Calculated properties

formula & symmetry & case & method & remark & result \\
\hline
Mg3GaAlN4 & Cc & neutral Mg vacancy (site 3 of 3), 36-atom cell & DFT (PBEsol) & doubtful: the moment doesn't fit the electron count, so bands are partly filled on this k-mesh & net magnetic moment of the simulation cell (spin only) 0.740 μB; maximum site-projected spin moment 0.097 μB \\
Zn10Cu2Zr & P-1 & - & HSE06 hybrid DFT & - & density of states N(E) averaged over approximately EF ± 0.4 eV 0.238 states/eV per atom \\
alpha-VNaO3 (0 0 1) surface & C2/c & t_film = 11.1 Å & WC & - & electron affinity 3.67 eV \\
Al3FeZr3Si2 (10-10) surface & P-62m & t_film = 17.1 Å & PBEsol+DMFT & - & maximum long-time d-shell magnetic moment in the paramagnetic phase 0.302 μB; instantaneous d-shell moment (maximum over sites) 1.726 μB; quasiparticle mass enhancement factor m*/mb 1.074 \\
ordered Mg0.25Cd0.5Zn0.25Te & Pm & substitutional Ag on the Zn site, site fraction 1/4 & HSE06 hybrid DFT & - & calculated widest DOS gap near the Fermi level EF 1.743 eV; calculated E_gap (HOMO-LUMO) 0.000 eV \\
La2Pd2Bi & P4/mbm & neutral La vacancy, 30-atom cell & HSE06 hybrid DFT & - & density of states N(E) averaged over approximately EF ± 0.4 eV 0.490 states/eV per atom \\
NbTa2 & - & (10-10) slab, parent-cubic {211} orientation, thickness of about 12 Å, with replacement of the outermost tantalum by vanadium & PBEsol+DMFT & - & maximum long-time d-shell magnetic moment in the paramagnetic phase 1.595 μB; instantaneous d-shell moment (maximum over sites) 2.460 μB; quasiparticle mass enhancement factor m*/mb 2.040 \\
Ba2SrCa & R3m & - & r2SCAN meta-GGA & - & cell volume per atom 57.0 Å³ per atom \\
Sr3Cu2Fe2As4 & P-3m1 & neutral As-on-Fe antisite, 33-atom cell, from the pure elements & r²SCAN+rVV10 & doubtful: it includes the strain energy of another functional's geometry & defect formation energy 0.73 eV \\
HfNiSi2 & P4/nmm & - & DFT (PBEsol) & - & density of states N(E) averaged over approximately EF ± 0.2 eV 0.578 states/eV per atom; Hill-averaged shear modulus GH 94.49 GPa; modulus of elasticity (Hill average) 234.2 GPa; elastic modulus C11 258.8 GPa; elastic modulus C12 100.3 GPa; elastic modulus C13 107.2 GPa \\
ordered Al0.5Ga0.5BiO4 & Immm & - & HSE06 hybrid DFT & - & harmonic average of the effective mass of holes over crystal directions 1.357 m₀; mixing energy relative to GaBiO4 and AlBiO4 in the Cmmm structure 1.649 meV per atom \\
Pt3TeS2Se3 & Cm & - & r²SCAN+D3(BJ) & - & cell parameter a 12.37 Å; lattice constant b 3.720 Å; c 8.308 Å \\
Al5P4Sb & Cm & neutral Al vacancy (site 3 of 5), 50-atom cell & HISS & - & calculated widest DOS gap near the Fermi level EF 0.994 eV; calculated E_gap (HOMO-LUMO) 0.994 eV; net magnetic moment of the simulation cell (spin only) 1 μB; maximum site-projected spin moment 0.166 μB \\
VInMgCl6 & P312 & neutral vacancy on the Cl sublattice, 27-atom host supercell, chemical potentials taken from the elemental phases & DFT-LDA & doubtful: it includes the strain energy of another functional's geometry & defect formation energy 2.79 eV \\
Ga9In13Al2Se24 & P31m & two solute atoms near each other & HSE06+D3(BJ) & doubtful: it includes the strain energy of another functional's geometry & pair interaction energy (negative = attractive) 0.178 eV \\
Lu2O3 (10-11) surface & R-3c & t_film = 9.2 Å & HSE06 hybrid DFT & - & mean NN distance 2.110 Å; film thickness measured between the outermost atomic centers 8.554 Å; shortest nearest-neighbor distance 2.039 Å \\
ordered CdSn0.5Ge0.5As2 (1 0 0) surface & I-4 & t_film = 9.0 Å & DFT (PBEsol) & - & calculated band gap 0.45 eV \\
Cd5HgS3Se3 & Cm & - & PET-OMAD-S (machine-learned potential) & - & formation energy -0.53 eV per atom \\
MnRb4Br6 & R-3c & neutral vacancy on the Rb sublattice (6-fold site), 44 atoms/cell & r2SCAN meta-GGA & - & average outward movement of the atoms coordinating the defect site -0.005 Å; largest host-atom relaxation distance 0.145 Å \\
ZnBaP2O7 & P-1 & - & DD-RSH-CAM & - & calculated widest DOS gap near the Fermi level EF 9.034 eV; calculated E_gap (HOMO-LUMO) 9.034 eV \\
Y4AsSe3 & Cmmm & neutral vacancy on the Se sublattice (site 2 of 2), 32 atoms/cell & r²SCAN+SOC & - & density of states N(E) averaged over approximately EF ± 0.4 eV 0.435 states/eV per atom \\
ordered Hf0.75Zr0.25S1.25Se0.75 & P3m1 & substitutional vanadium on the Hf site (site 2 of 3), site fraction 1/9 & r²SCAN+D3(BJ)-ATM & doubtful: the moment doesn't fit the electron count, so bands are partly filled on this k-mesh & net magnetic moment of the simulation cell (spin only) 1.208 μB; maximum site-projected spin moment 1.361 μB \\
Nb2V3Al & P63/mmc & (10-10) surface, 8.4 Å film & r2SCAN meta-GGA & - & γ_surf 2.60 J m⁻² \\
rocksalt RbBr & Fm-3m & substitutional O on the Br site, site fraction 1/16 & HSE06 hybrid DFT & - & net magnetic moment of the simulation cell (spin only) 1 μB; maximum site-projected spin moment 0.743 μB \\
ordered LaAs0.5Sb0.5 (1 1 0) surface & P4/mmm & t_film = 9.4 Å & r²SCAN+D3(BJ)-ATM & doubtful: the gap is so narrow that the bands may be crossed or inverted & calculated band gap 0.03 eV \\
Ru2Y4Mg3 (1 1 0) surface & P2/m & t_film = 3.4 Å & SG4 & doubtful: it includes the strain energy of another functional's geometry & γ_surf 1.22 J m⁻² \\
Ag2SrGeS4 (0 0 1) surface & I222 & t_film = 7.6 Å & PET-MAD-S 1.6 (machine-learned potential) & - & γ_surf 0.35 J m⁻² \\
Cu4HfY & P4/mmm & - & r2SCAN meta-GGA & - & cell volume per atom 16.1 Å³ per atom \\
CoTi (1 0 0) surface & Pnma & t_film = 7.8 Å & optB88-vdW & doubtful: it includes the strain energy of another functional's geometry & γ_surf 2.54 J m⁻² \\
ordered Hf0.25Zr0.5Ti0.25S2 & Pm & free-standing 2D crystal, 1 monolayer & HISS & - & calculated band gap 1.99 eV \\
Al4InZn3Sr2 & P-4m2 & - & r²SCAN+SOC & - & density of states N(E) averaged over approximately EF ± 0.4 eV 0.304 states/eV per atom \\
Ga2Al2NP3 & R3m & - & DFT (PBEsol) & - & Hill-averaged shear modulus GH 49.24 GPa; modulus of elasticity (Hill average) 126.5 GPa; elastic modulus C11 162.2 GPa; elastic modulus C12 69.33 GPa; elastic modulus C13 52.75 GPa; elastic modulus C33 211.2 GPa \\